DFT results

compound; space group; method; remark; total energy with respect to the Pm configuration with 62% unlike-atom pairs [meV atom⁻¹]
Ga2In2P2SbAs; #8; LDA; doubtful: it includes the strain energy of another functional's geometry; 15.09